DFT results

Task: estimate the RPBE//r2SCAN+rVV10 result for the removal of one surface atom as SiBr4(g) on Si₀.₅Ge₀.₅(100) p(2×2) buckled-dimer surface with 9.8 Br atoms nm⁻² adsorbed on the initially clean surface (1.23 nm² cell) (remark: not checked against measurements; a rebuilt layer, which a real surface needn't reach; an upper bound; one random arrangement of the alloy).
Answer: ΔE_removal at the most favorable site found, with any ligands drawn from the surface 0.27 eV

Task: estimate the PBEsol at r2SCAN's lattice result for the P_{Si}–v_{C} pair in 4H-CSi (4H polytype, charge +2, C3v symmetry).
Answer: interatomic distance d_P–C from the defect P, averaged over 3 adjacent C atoms 1.817 Å

Q: What does harmonic transition-state theory on RPBE//rev-vdW-DF2 give for the reaction Ni(Me-amd)2* → Ni(CH3NC(CH3)NCH2)(Me-amd)* + H* on Ni/Si-terminated NiSi(111) precovered with 3.9 I per nm² (1.54 nm² cell, Me-amd: N,N'-dimethylacetamidinate) (remark: the surface itself rearranges; the layer rearranges into a higher form than its reference, and a lower one may exist; an adsorbed state may be short-lived; it may split as it lands; the barrier may be far too high, as the path may not begin at the reactant's lowest pose; may be too fast, as any rise to the separated fragments isn't counted)?
A: The decadic logarithm of the forward rate coefficient in s⁻¹ at 200 °C is 0.0, the decadic logarithm of the forward rate coefficient in s⁻¹ at 300 °C is 2.1 and the decadic logarithm of the forward rate coefficient in s⁻¹ at 400 °C is 3.6.

Task: estimate the r2SCAN+rVV10 result for a C atom (bonded to 2 H, C and Zn; one of 2 alike) of intact adsorbed ZnEt2 on hydroxylated (111)-oriented MgO slab with 13.1 bridged OH groups per nm² (coverage 1.09 per nm²).
Answer: bond length d(C-H) 1.10 Å, r(C-C) 1.54 Å, bond length d(C-Zn) 2.00 Å and Δz above the uppermost heavy atom of the adsorbate-free surface 2.9 Å

Task: estimate the PBE0-D3(BJ) on r2SCAN+rVV10 geometries result for the reaction Si-O + HBr → Si-Br + H-O of one molecule with one Si-O bond in SiO₂ (amorphous, Si:OH = 6:1, model formula Si₃₆O₇₅H₆) (at one 1.59 Å bond picked as typical, with the attacked Si bonded to 4 O, and the leaving O to 2 Si at an angle of 172° to the bond) (remark: the glass is a bond-switching model).
Answer: calculated HOMO–LUMO gap at Γ of the initial molecule-free cell 8.26 eV and calculated Γ-point band gap of the supercell in the pre-reaction complex 7.19 eV

Task: estimate the PBEsol ΔSCF on r2SCAN+rVV10 geometries result for an N atom (in C4H13HfN2O; bonded to 2 C and Hf, and to Hf of the surface) of the adsorbed product of the step O-Hf(NMe2)3* + H2O → O-Hf(NMe2)2(OH)* + HNMe2 (earlier: Hf(NMe2)4 binds at O-H and loses NMe2 as HNMe2) on amorphous HfO2 with 6.7 OH per nm² (coverage 0.84 per nm²) (remark: not checked against measurements; one small patch, and a learned potential made the glass; the product may have lower forms).
Answer: N 1s CLS vs. the N site with one Hf and 2 C as bonded neighbours in gas-phase TDMAHf -0.47 eV

Q: What does harmonic transition-state theory on RPBE//rev-vdW-DF2 give for the reaction MoCp2Cl2* + BH2* → MoCp2Cl* + BH2Cl* on Mo(110) (remark: further bonds break past the saddle)?
A: The log10 of the forward reaction rate per site in s⁻¹ at unit coverages and 200 °C is 1.2, the log10 of the forward reaction rate per site in s⁻¹ at unit coverages and 300 °C is 3.1 and the log10 of the forward reaction rate per site in s⁻¹ at unit coverages and 400 °C is 4.5.

Q: What does HSE give for Ti_{Mg} in cubic ordered Mg₀.₂₅Zn₀.₇₅Se (P-43m) (an ordered alloy) (remark: less sure for a partly filled d or f shell; the host's gap may be too narrow; this method missed its lab check)?
A: The charge-state transition level (2+/+) referenced to the VBM is 0.48 eV, the charge-state transition level (2+/+) under the CBM is 2.16 eV, the charge-state transition level (+/0) referenced to the VBM is 1.56 eV and the charge-state transition level (+/0) under the CBM is 1.08 eV.